Crystal	System	Theory	Remark	min. Cu-Cu bond distance [Å]	Cu-Cu bond length (max) [Å]	Cu–Si(ads) bond length [Å]
bare (110)-oriented copper surface	surface Cu atom (bonded to 11 Cu, and to Si of the adsorbate; 1.2 Å below the adsorbate-free surface's top heavy atom) beside the adsorbed product of the step SiH2Cl2 → SiH2Cl* + Cl*, adsorbate coverage of 0.93 per nm²	r²SCAN+rVV10	the product may have lower forms	2.45	2.56	2.37